Simulation summary

| compound | space group | system | experimental value | method | result |
|---|---|---|---|---|---|
| Ni3Cu3Sn2 | Pmmm | - | - | PET-OMat-S (machine-learned potential) | GH 40.93 GPa; modulus of elasticity (Hill average) 111.6 GPa; Poisson's ratio (Voigt–Reuss–Hill average) 0.363; longitudinal sound velocity vl (polycrystalline) 4.539 km s⁻¹; transverse acoustic velocity vT in polycrystalline form 2.104 km s⁻¹; Debye temperature (elastic) 295.9 K |
| LiNbO3-type O3SnZn | No. 161 | - | band gap 3.4 eV | PBEsol+D3(BJ) | calculated Eg (direct) 1.362 eV |
| CCdClKO3 | No. 187 | - | - | SevenNet-l3i5+D3(BJ) (machine-learned potential) | volume per atom 16.6 Å³/atom |
| Mg3Cu2Cd2P4 | P-3m1 | on the lattice of Mg3Cu2Zn2P4 | - | PBEsol | density of states N(E) averaged over approximately EF ± 0.4 eV 0.083 states/eV per atom |